## 1T-SiTe2, +1% uniaxial strain along [11-20]
r2SCAN+D3(BJ) results
lowest optical phonon at the zone centre (negative if imaginary): 80.99 cm⁻¹

## AgAu2Cu2 [C2/c], +1.5% biaxial strain in the (001) plane, other dimensions held
DFT (r2SCAN) results
lowest optical phonon at the zone centre (negative if imaginary): 34.38 cm⁻¹